compound  space group  functional  mean atomic volume [Å^3/atom]
CdHgZnS3  Imm2  PBEsol  23
iron silicide FeSi  Pm-3m  LAK  10